{"compound": "Si44N62H26 model of a-SiN:H with 20% hydrogen content", "system": "one NH3 molecule, closest guest–host pair H···N at 1.49 Å, in one cell's bottleneck, bounded by a ring of 6 Si plus 6 N and centred 2.03 Å from the nearest atom of the glass without the guest", "method": "rev-vdW-DF2 on r2SCAN+rVV10 geometries", "remark": "not checked against measurements; the glass is a bond-switching model; for the intact gas, which may also react with the glass; a lower path may be missing", "barrier to permeation (highest point of the easiest path through the glass, relative to the free gas) [eV]": 1.77, "barrier to diffusion (highest point of the easiest path through the glass, relative to the lowest site) [eV]": 2.45}
{"compound": "ZrO2 (amorphous)", "system": "one Kr atom, closest guest–host pair Kr···O at 2.55 Å, in one cell's bottleneck, bounded by a ring of 5 Zr plus 5 O and centred 1.68 Å from the nearest atom of the glass without the guest", "method": "PBE0-D3(BJ) on r2SCAN+rVV10 geometries", "remark": "not checked against measurements; a learned potential made the glass; bonds of the glass change; a lower path may be missing", "barrier to permeation (highest point of the easiest path through the glass, relative to the free gas) [eV]": 6.37, "barrier to diffusion (highest point of the easiest path through the glass, relative to the lowest site) [eV]": 3.91}
{"compound": "carbon-doped oxide (SiCOH) with one CH3 for every three Si (amorphous Si30C10O55H30 model)", "system": "one NH3 molecule, diffusion bottleneck in a single cell, its center 2.13 Å from the closest atom of the guest-free glass, closest contact d(H–O) = 1.85 Å", "method": "r2SCAN on r2SCAN+rVV10 geometries", "remark": "not checked against measurements; the glass is a bond-switching model; what the saddle joins is unconfirmed; a lower path may be missing; the top is approximate, as no saddle converged", "barrier to permeation (highest point of the easiest path through the glass, relative to the free gas) [eV]": 0.31, "barrier to diffusion (highest point of the easiest path through the glass, relative to the lowest site) [eV]": 0.58}
{"compound": "P-doped amorphous SiO2 (PSG) with eight Si atoms for every P atom (simulation cell Si32P4O74)", "system": "one H2 molecule", "method": "r2SCAN+rVV10", "remark": "not checked against measurements; the glass is a bond-switching model", "barrier to permeation (highest point of the easiest path through the glass, relative to the free gas, median over 5 cells) [eV]": 0.35, "barrier to permeation with zero-point energy (highest point of the easiest path through the glass, relative to the free gas, median over 5 cells) [eV]": 0.48, "barrier to diffusion (highest point of the easiest path through the glass, relative to the lowest site, median over 5 cells) [eV]": 0.48, "barrier to diffusion with zero-point energy (highest point of the easiest path through the glass, relative to the lowest site, median over 5 cells) [eV]": 0.54}
{"compound": "Si3N4 (amorphous)", "system": "one Kr atom, closest guest–host pair Kr···N at 2.48 Å, in one cell's bottleneck, bounded by a ring of 7 Si plus 7 N and centred 1.59 Å from the nearest atom of the glass without the guest", "method": "r2SCAN on r2SCAN+rVV10 geometries", "remark": "not checked against measurements; a learned potential made the glass; bonds of the glass change", "barrier to permeation (highest point of the easiest path through the glass, relative to the free gas) [eV]": 10.02, "barrier to diffusion (highest point of the easiest path through the glass, relative to the lowest site) [eV]": 7.76}
{"compound": "amorphous SiO2 structure of typical density obtained via bond-switching moves", "system": "one Kr atom, closest guest–host pair Kr···O at 2.65 Å, in one cell's bottleneck, bounded by a ring of 7 Si plus 7 O and centred 2.27 Å from the nearest atom of the glass without the guest", "method": "r2SCAN on r2SCAN+rVV10 geometries", "remark": "the same calculation in r2SCAN+rVV10 missed its lab check on average over such films; the glass is a bond-switching model", "barrier to permeation (highest point of the easiest path through the glass, relative to the free gas) [eV]": 1.64, "barrier to diffusion (highest point of the easiest path through the glass, relative to the lowest site) [eV]": 1.74}
{"compound": "FSG (SiOF) with 7 at.% F (modeled as Si36F8O68)", "system": "one Xe atom, at the diffusion-path bottleneck for a single cell, surrounding ring of 11 Si and 11 O, nearest atom of the undisturbed glass 1.55 Å from the centre, closest gas–glass pair Xe–F at 2.80 Å", "method": "PBE0-D3(BJ) on r2SCAN+rVV10 geometries", "remark": "not checked against measurements; the glass is a bond-switching model", "barrier to permeation (highest point of the easiest path through the glass, relative to the free gas) [eV]": 2.11, "barrier to diffusion (highest point of the easiest path through the glass, relative to the lowest site) [eV]": 2.39}
{"compound": "hydrogenated amorphous silicon carbonitride (SiCN:H) with 39% H (modelled as Si36N22C28H54)", "system": "one triplet O2 molecule", "method": "rev-vdW-DF2 on r2SCAN+rVV10 geometries", "remark": "not checked against measurements; the glass is a bond-switching model; the search can miss sites where the gas takes an electron or reacts", "barrier to permeation (highest point of the easiest path through the glass, relative to the free gas, median over 5 cells) [eV]": 0.30, "barrier to diffusion (highest point of the easiest path through the glass, relative to the lowest site, median over 5 cells) [eV]": 0.48}
{"compound": "amorphous hydrogenated silicon carbide (a-SiC:H) containing 42 at.% hydrogen (Si40C44H60 model)", "system": "one Ne atom, at the diffusion-path bottleneck for a single cell, surrounding ring of 9 Si and 9 C, nearest atom of the undisturbed glass 1.67 Å from the centre, closest gas–glass pair Ne–H at 2.05 Å", "method": "r2SCAN on r2SCAN+rVV10 geometries", "remark": "not checked against measurements; the glass is a bond-switching model", "barrier to permeation (highest point of the easiest path through the glass, relative to the free gas) [eV]": 1.00, "barrier to diffusion (highest point of the easiest path through the glass, relative to the lowest site) [eV]": 1.06}
{"compound": "OH-containing amorphous SiO2 (OH/Si molar ratio 1/6, cell composition Si36O75H6)", "system": "one triplet O2 molecule, permeation bottleneck of one glass cell, within a ring comprising 11 silicon and 11 oxygen atoms, nearest atom of the undisturbed matrix 1.69 Å from the centre, shortest contact 2.45 Å, O to O", "method": "r2SCAN on r2SCAN+rVV10 geometries", "remark": "not checked against measurements; the glass is a bond-switching model; the search can miss sites where the gas takes an electron or reacts", "barrier to permeation (highest point of the easiest path through the glass, relative to the free gas) [eV]": 1.03, "barrier to diffusion (highest point of the easiest path through the glass, relative to the lowest site) [eV]": 1.12}
{"compound": "hydrogen-free a-SiOC containing 9 at.% carbon (Si42C10O64 cell)", "system": "one Ar atom, at the bottleneck of one simulation cell, within a ring of 12 Si, 1 C and 11 O, centered 2.79 Å from the nearest atom of the unperturbed glass, shortest contact Ar···O 2.88 Å", "method": "r2SCAN on r2SCAN+rVV10 geometries", "remark": "not checked against measurements; the glass is a bond-switching model; the top is approximate, as no saddle converged", "barrier to permeation (highest point of the easiest path through the glass, relative to the free gas) [eV]": 0.14, "barrier to diffusion (highest point of the easiest path through the glass, relative to the lowest site) [eV]": 0.22}
{"compound": "AlN (amorphous)", "system": "one Ar atom, at the diffusion-path bottleneck for a single cell, surrounding ring of 6 Al and 6 N, nearest atom of the undisturbed glass 1.91 Å from the centre, closest gas–glass pair Ar–Al at 2.25 Å", "method": "r2SCAN+rVV10", "remark": "not checked against measurements; a learned potential made the glass; bonds of the glass change; a lower path may be missing", "barrier to permeation (highest point of the easiest path through the glass, relative to the free gas) [eV]": 7.13, "zero-point correction to the barrier to permeation [eV]": 0.04}
{"compound": "organosilicate glass (SiCOH) with 25% of its bridges as Si-CH2-Si (Si32C16O48H32 model)", "system": "one He atom, at the bottleneck of one simulation cell, within a ring of 7 Si, 1 C and 6 O, centered 2.03 Å from the nearest atom of the unperturbed glass, shortest contact He···O 2.25 Å", "method": "r2SCAN+rVV10", "remark": "not checked against measurements; the glass is a bond-switching model", "barrier to permeation (highest point of the easiest path through the glass, relative to the free gas) [eV]": 0.34, "barrier to diffusion (highest point of the easiest path through the glass, relative to the lowest site) [eV]": 0.38, "zero-point correction to the barrier to permeation [eV]": 0.05}
{"compound": "amorphous Al2O3", "system": "one N2 molecule, at one cell's bottleneck, centred 1.65 Å from the nearest atom of the undisturbed glass, closest contact N to Al 1.89 Å", "method": "r2SCAN+rVV10", "remark": "not checked against measurements; a learned potential made the glass; bonds of the glass change; for the intact gas, which may also react with the glass; the gas only turns or shifts at the saddle; the gas is partly an ion, which semilocal DFT favours; a lower path may be missing", "barrier to permeation (highest point of the easiest path through the glass, relative to the free gas) [eV]": 5.41, "barrier to diffusion (highest point of the easiest path through the glass, relative to the lowest site) [eV]": 4.86, "zero-point correction to the barrier to permeation [eV]": 0.10}
{"compound": "organosilicate glass (SiCOH) with two methyl groups to three Si (modelled as Si27C18O45H54)", "system": "one CO molecule", "method": "r2SCAN+rVV10", "remark": "not checked against measurements; the glass is a bond-switching model; in some cells a lower path may be missing, or the top is approximate, as no saddle converged, or one of the path's saddles is unconfirmed, so the barrier may be too low", "barrier to permeation (highest point of the easiest path through the glass, relative to the free gas, median over 5 cells) [eV]": 0.13, "barrier to permeation with zero-point energy (highest point of the easiest path through the glass, relative to the free gas, median over 5 cells) [eV]": 0.16, "barrier to diffusion (highest point of the easiest path through the glass, relative to the lowest site, median over 5 cells) [eV]": 0.40, "barrier to diffusion with zero-point energy (highest point of the easiest path through the glass, relative to the lowest site, median over 5 cells) [eV]": 0.40}
{"compound": "amorphous SiOCN with 11% H (modelled as Si40O40N18C10H14)", "system": "one NH3 molecule, at one cell's bottleneck, in a ring of 10 Si, 4 C and 6 O atoms, centred 1.13 Å from the nearest atom of the undisturbed glass, closest contact H to H 1.95 Å", "method": "r2SCAN+rVV10", "remark": "not checked against measurements; the glass is a bond-switching model", "barrier to permeation (highest point of the easiest path through the glass, relative to the free gas) [eV]": 0.51, "barrier to diffusion (highest point of the easiest path through the glass, relative to the lowest site) [eV]": 1.16, "zero-point correction to the barrier to permeation [eV]": 0.10}